{"formula": "bare amorphous HfO2 surface", "case": "reaction RuCp2 → Ru(C5H5)* + C5H5* (RuCp2 = bis(cyclopentadienyl)ruthenium), surface cell area 1.19 nm²", "xc": "rev-vdW-DF2//r²SCAN+rVV10", "remark": "not checked against measurements; one patch of a glass that a learned potential made", "ΔEr for forming the adsorbed products from the non-interacting reactants [eV]": -0.47}
{"formula": "clean W(110) surface", "case": "reaction Hf(MeCp)2Me2 → C14H19Hf* + H* (by C-H scission; Hf(MeCp)2Me2 = dimethylbis(methylcyclopentadienyl)hafnium) at a full inhibitor layer of acetic acid (bound by AcOH → C2H3O2* + ½ H2; 7.4 per nm²), less one molecule per cell,, surface cell area 1.48 nm²", "xc": "r²SCAN+rVV10", "remark": "not checked against measurements; a product has no bond to the surface, and might desorb", "ΔEr for forming the adsorbed products from the non-interacting reactants [eV]": 0.70}
{"formula": "amorphous SiO2 with 4.1 OH per nm², carrying the product of O-H* + CoCp(CO)2 → O-Co(CO)2* + CpH", "case": "reaction Co(CO)2* + H2 → Co(CO)(H2)* + CO, 1.45 nm² cell", "xc": "r²SCAN+rVV10", "remark": "not checked against measurements; one patch of a glass that a learned potential made; the precursor's own reaction is doubtful; the slab has a lower form", "ΔEr for forming the adsorbed products from the non-interacting reactants [eV]": 1.13, "overall reaction energy, separated reactants to separated products [eV]": 1.39, "ΔE_des (gaseous product) [eV]": 0.26}
{"formula": "clean (100)-oriented TiN surface", "case": "reaction RuCpEt(CO)2 → Ru(C5H5)Et(CO)* + CO* (RuCpEt(CO)2 = dicarbonyl(cyclopentadienyl)(ethyl)ruthenium), surface cell area 1.16 nm²", "xc": "RPBE//r²SCAN+rVV10", "remark": "not checked against measurements", "reaction energy from the separated reactants to the adsorbed products, with the surface annealed [eV]": 1.06}